Calculated properties

| Compound | Symmetry | Functional | Result |
|---|---|---|---|
| CePdAl3 | I4mm | r2SCAN | average partial charge on cerium by Bader partitioning 1.43 e; average partial charge on palladium by Bader partitioning -2.93 e; average partial charge on aluminum by Bader partitioning 0.50 e |
| LaIr3Si2 | Imma | r2SCAN | average partial charge on lanthanum by Bader partitioning 1.66 e; average partial charge on iridium by Bader partitioning -1.24 e; average partial charge on silicon by Bader partitioning 1.03 e |
| SnIn2Rh2 | P4/mbm | r2SCAN | average partial charge on rhodium by Bader partitioning -0.76 e; average partial charge on indium by Bader partitioning 0.55 e; average partial charge on tin by Bader partitioning 0.42 e |
| Mn6MgGe6 | Immm | r2SCAN | average partial charge on magnesium by Bader partitioning 1.63 e; average partial charge on manganese by Bader partitioning 0.36 e; average partial charge on germanium by Bader partitioning -0.63 e |